Computed values

[HISS] m-HfO2, interstitial Ir atom (Ir_{i}), net spin moment: 2 μB for charge +5, 1 μB for charge +4 (remark: an unsure charge correction; the host itself traps this carrier about as well; this method missed its lab check): E(5+/4+) - E_VBM = 0.31 eV, E_CBM - E(5+/4+) = 6.27 eV
[HSE] diamond cubic Si, B-Ga pair (B_{Si}–Ga_{Si}), ground-state configuration in each charge state (remark: the pair may not be bound): E(-/2-) - E_VBM = 0.43 eV, linear pressure coefficient of ε(-1/-2) − E_VBM = -9 meV/GPa, rate of change with pressure of E_C − E_T for the (-1/-2) level = -8 meV/GPa